Within HSE06+BSE, a (010) thin film of thallium fluoride (~9 Å thick) is found to have a binding energy of the lowest Q = 0 exciton of 1.224 eV and an excitation energy of the lowest-lying bright excitonic state of 3.078 eV.
In experiments on La2O3 (P-3m1), the refractive index is 1.89 (at 2000 nm). hexagonal lanthanum oxide was studied in HSE06+BSE (remark: doubtful), where its binding energy of the lowest Q = 0 exciton equals 0.560 eV and its RI at 589 nm (incl. excitons) equals 2.167.
Within HSE06+BSE, tetragonal Ga₄NbVP₂O₁₆ (space group I4̄) is found to have a binding energy of the lowest Q = 0 exciton of 3.015 eV and an excitation energy of the lowest-lying bright excitonic state of 4.511 eV.
A two-dimensional crystal of hexagonal platinum disulfide (space group P6₃mc) (N = 2 layers) was studied in HSE06+BSE, where its binding energy of the lowest Q = 0 exciton equals 0.377 eV and its excitation energy of the lowest-lying bright excitonic state equals 1.884 eV.
monoclinic KBr₂ (space group C2/m) was studied in HSE06+BSE, where its binding energy of the lowest Q = 0 exciton equals 2.875 eV.
trigonal SrSiVBiO₈ (space group P3) was studied in G0W0+BSE, where its binding energy of the lowest Q = 0 exciton equals 1.099 eV, its excitation energy of the lowest-lying bright excitonic state equals 2.658 eV and its RI at 589 nm (incl. excitons) equals 2.151.
A two-dimensional crystal of trigonal Zr₃S₅Te (space group P31m) (1 ML) was studied in HSE06+BSE, where its binding energy of the lowest Q = 0 exciton equals 0.597 eV and its excitation energy of the lowest-lying bright excitonic state equals 1.366 eV.
orthorhombic VGe₃O₈ (space group Immm) was studied in HSE06+BSE, where its binding energy of the lowest Q = 0 exciton equals 2.360 eV and its excitation energy of the lowest-lying bright excitonic state equals 2.697 eV.
Within HSE06+BSE, a two-dimensional crystal of monoclinic SnPtS₂Se₂ (space group Cm) (N = 2 layers) is found to have a binding energy of the lowest Q = 0 exciton of 0.405 eV and an excitation energy of the lowest-lying bright excitonic state of 1.672 eV.
Within HSE06+BSE, a two-dimensional crystal of hexagonal SnZnS₂ (space group P6₃mc) (1 ML) is found to have a binding energy of the lowest Q = 0 exciton of 0.517 eV.
The (100) surface of Mg2C3 (space group Pnnm) (7.9 Å film) was studied in HSE06+BSE, where its binding energy of the lowest Q = 0 exciton equals 0.933 eV and its excitation energy of the lowest-lying bright excitonic state equals 0.748 eV.
A (010)-oriented surface of orthorhombic MgHg₂S₃ (space group Imm2) (slab thickness = 6.1 Å) was studied in HSE06+BSE, where its binding energy of the lowest Q = 0 exciton equals 0.823 eV and its excitation energy of the lowest-lying bright excitonic state equals 1.663 eV.